1. wurtzite ZnO(10-10) bearing 11.9 F per nm² after fluorination, surface Zn atom (bonded to 3 F and O, and to O of the adsorbate; 1.3 Å below the adsorbate-free surface's top heavy atom) beside intact adsorbed acetic acid, coverage 0.75 per nm²: r²SCAN ΔSCF on r²SCAN+rVV10 geometries (remark: its lab check passed, but had no case like this; the surface is metastable, as it has a lower form) Zn 2p3/2 binding energy shift relative to the substrate peak 0.49 eV, initial-state Zn 2p3/2 chemical shift referenced to the substrate signal -0.45 eV, Zn 2p3/2 final-state shift vs. the substrate line 0.94 eV